{"formula": "trigonal TaVI6", "sg": "P-31m", "xc": "r2SCAN+U+rVV10", "effective mass of conduction electrons within the a–b plane [m₀]": 2.6, "electron effective mass m_e* along the c direction [m₀]": 4.5}
{"formula": "monoclinic NaAg2InF6", "sg": "P2_1/c", "xc": "r2SCAN meta-GGA", "m_e* along b [m₀]": 0.49, "effective mass of electrons at an angle of 17° to the crystallographic a axis [m₀]": 0.50, "m_e* at 17° from the ab-plane normal [m₀]": 0.51}
{"formula": "rhombohedral Na3In3OsO8", "sg": "R-3m", "xc": "r2SCAN meta-GGA", "effective mass of conduction electrons within the a–b plane [m₀]": 5.9, "electron effective mass m_e* along the c direction [m₀]": 13}
{"formula": "tetragonal K2GeI2Cl2", "sg": "I4/mmm", "xc": "r2SCAN+rVV10", "effective mass of conduction electrons within the a–b plane [m₀]": 0.22, "electron effective mass m_e* along the c direction [m₀]": 3.8}
{"formula": "tetragonal MnScWO6", "sg": "P4_2nm", "xc": "r2SCAN+U", "effective mass of conduction electrons within the a–b plane [m₀]": 32}
{"formula": "monoclinic CsNaAgBr3", "sg": "P2_1/m", "xc": "r2SCAN+rVV10", "m_e* along b [m₀]": 0.44, "m_e* at 5° from the ab-plane normal [m₀]": 0.57, "effective mass of electrons at an angle of 5° to the crystallographic a axis [m₀]": 0.65}
{"formula": "triclinic C9H6N2OS2", "sg": "P-1", "xc": "r2SCAN+rVV10", "electron effective mass m_e* (2° off the b-axis) [m₀]": 1.2, "effective mass of electrons at an angle of 2° to the normal of the (100) plane [m₀]": 7.2, "m_e* at 2° from the ab-plane normal [m₀]": 32}
{"formula": "monoclinic GeTeBr", "sg": "C2/m", "xc": "r2SCAN+rVV10", "m_e* along b [m₀]": 0.23, "m_e* at 25° from the ab-plane normal [m₀]": 0.64, "effective electron mass m*_e (∥ [10−1]) [m₀]": 1.1}